Simulation summary

Calculations on BaCdPuO5 (No. 15) with r2SCAN yield a modulus of the Pu atomic spin moment with SO coupling of 1.82 μB.
With r2SCAN+rVV10, we obtain for YHgTc2O8 (P-3m1) a modulus of the Tc atomic spin moment with SO coupling of 0.20 μB and a total spin moment M_spin with spin–orbit coupling (SOC) of 0.99 μB per formula unit.